| Crystal | System | Method | Remark | Result |
|---|---|---|---|---|
| dimerized Si(100)-(2×1) surface saturated with one H atom per dimer atom | reaction Ru(acac)2(CO)2 → RuC12H14O6* (in which the surface's Si-Si bond parts; Ru(acac)2(CO)2 = bis(acetylacetonato)dicarbonylruthenium), 2.36 nm² supercell, gas pressure 10 Pa | transition-state theory on rev-vdW-DF2//r²SCAN+rVV10 | this method missed its lab check on sticking probabilities; with estimated vibrations | log10 of the net rate per site in s⁻¹, ignoring competing reactions (150 °C) -21.6; log10 of the net rate per site in s⁻¹, ignoring competing reactions (250 °C) -17.8; log10 of the net rate per site in s⁻¹, ignoring competing reactions (350 °C) -15.3; log10 of the net rate per site in s⁻¹, ignoring competing reactions (450 °C) -14.1 |
| a-MoO3 with 4.1 OH/nm² (Mo native oxide model) | reaction Ru(EtCp)2 → C14H17Ru* + H* (by C-H scission, and then H2O leaves to the gas; Ru(EtCp)2 = bis(ethylcyclopentadienyl)ruthenium) at a full inhibitor layer of 3-hexyne (bound by hexyne + H* → C6H11*; 2.7 per nm²), less one molecule per cell,, 1.46 nm² supercell, gas pressure 10 Pa | transition-state theory on HSE06-D3(BJ)//r²SCAN+rVV10 | not checked against measurements; from a constrained structure, not a true saddle; one patch of a glass that a learned potential made; with estimated vibrations | log10 of the net rate per site in s⁻¹, ignoring competing reactions (150 °C) -7.0; log10 of the net rate per site in s⁻¹, ignoring competing reactions (250 °C) -5.8; log10 of the net rate per site in s⁻¹, ignoring competing reactions (350 °C) -5.0 |
| clean (110) facet of W | reaction C2H5S* → C2H5* + S* at a full inhibitor layer of diethyl sulfide (bound by Et2S → C2H5S* + C2H5*; 2.7 per nm²), in-plane cell area 1.48 nm² | transition-state theory on r²SCAN+rVV10 | this method missed its lab check on layers' densities and losses; the loss may only thin the layer; the product can fall back, so it assumes a further step that takes 1 s; the products may lie far above their lowest places; with estimated vibrations | log10 of the net rate per site in s⁻¹, ignoring competing reactions (250 °C) 9.3; log10 of the net rate per site in s⁻¹, ignoring competing reactions (350 °C) 7.8; log10 of the net rate per site in s⁻¹, ignoring competing reactions (450 °C) 6.6 |
| clean (0001) facet of Ru | reaction Cu(hfac)2 → Cu(hfac)* + hfac* (Cu(hfac)2 = bis(hexafluoroacetylacetonato)copper), 1.57 nm² supercell, gas pressure 10 Pa | transition-state theory on r²SCAN+rVV10 | this method missed its lab check on sticking probabilities; a higher saddle may lie on the way; an unconfirmed saddle; crowded by its periodic images; the adsorbed molecule has a nearly broken bond; the product can fall back, so it assumes a further step that takes 1 s; with estimated vibrations | log10 of the net rate per site in s⁻¹, ignoring competing reactions (150 °C) -8.0; log10 of the net rate per site in s⁻¹, ignoring competing reactions (250 °C) -6.2; log10 of the net rate per site in s⁻¹, ignoring competing reactions (350 °C) -5.0; log10 of the net rate per site in s⁻¹, ignoring competing reactions (450 °C) -4.1 |
| amorphous HfO2 with 6.7 OH per nm² | reaction HfCl4 → HfCl3* + Cl* at a full inhibitor layer of methanethiol (bound by MeSH + OH* → CH3S* + H2O; 3.3 per nm²), less one molecule per cell,, 1.19 nm² cell, gas at 10 Pa | transition-state theory on ωB97M-V//r²SCAN+rVV10 | not checked against measurements; one patch of a glass that a learned potential made; the product can fall back, so it assumes a further step that takes 1 s; with estimated vibrations | log10 of the net rate per site in s⁻¹, ignoring competing reactions (150 °C) -0.4; log10 of the net rate per site in s⁻¹, ignoring competing reactions (250 °C) -0.2; log10 of the net rate per site in s⁻¹, ignoring competing reactions (350 °C) -0.2 |
| non-crystalline SiO2 with 4.1 surface OH groups per square nanometer | reaction [C4H12NSi]* + CoCp(CO)2 → [C4H12NSi]Co(C5H5)(CO)* + CO (CoCp(CO)2 = dicarbonyl(cyclopentadienyl)cobalt) at a full inhibitor layer of bis(dimethylamino)dimethylsilane (bound by SiMe2(NMe2)2 + H* → SiC4H12N* + C2H7N; 2.1 per nm²), less one molecule per cell,, 1.45 nm² supercell, gas pressure 10 Pa | transition-state theory on r²SCAN+rVV10 | not checked against measurements; one patch of a glass that a learned potential made; the reference layer relaxed to a lower form; the slab has a lower form; with estimated vibrations | log10 of the net rate per site in s⁻¹, ignoring competing reactions (150 °C) -15.3; log10 of the net rate per site in s⁻¹, ignoring competing reactions (250 °C) -12.4; log10 of the net rate per site in s⁻¹, ignoring competing reactions (350 °C) -10.5 |
| bare TiN(100) | reaction MoO2Cl2 → MoO2Cl2* (between the inhibitors) at a full inhibitor layer of butanoic acid (bound by nPrCOOH → C4H7O2* + ½ H2; 5.6 per nm²), less one molecule per cell,, 1.78 nm² cell, gas at 10 Pa | transition-state theory on r²SCAN+rVV10 | not checked against measurements; from a constrained structure, not a true saddle; the adsorbed precursor is ionized, so this holds only at about one per cell; the product can fall back, so it assumes a further step that takes 1 s; the top may be a constrained point on the way into the layer; with estimated vibrations | log10 of the net rate per site in s⁻¹, ignoring competing reactions (250 °C) 4.1; log10 of the net rate per site in s⁻¹, ignoring competing reactions (400 °C) 3.0; log10 of the net rate per site in s⁻¹, ignoring competing reactions (550 °C) -0.1 |
| distorted cubic TaN(100), bare | reaction Ru(chd)(CO)3 → RuC9H8O3* (in which its C bonds to the surface's N; Ru(chd)(CO)3 = tricarbonyl(1,3-cyclohexadiene)ruthenium), 1.54 nm² supercell, gas pressure 10 Pa | transition-state theory on r²SCAN+rVV10 | this method missed its lab check on sticking probabilities; a structure isn't fully relaxed; the ideal slab's distortion is peculiar to this cell; the product can fall back, so it assumes a further step that takes 1 s; with estimated vibrations | log10 of the net rate per site in s⁻¹, ignoring competing reactions (150 °C) -2.7; log10 of the net rate per site in s⁻¹, ignoring competing reactions (250 °C) -1.8; log10 of the net rate per site in s⁻¹, ignoring competing reactions (350 °C) -1.2; log10 of the net rate per site in s⁻¹, ignoring competing reactions (450 °C) -0.7 |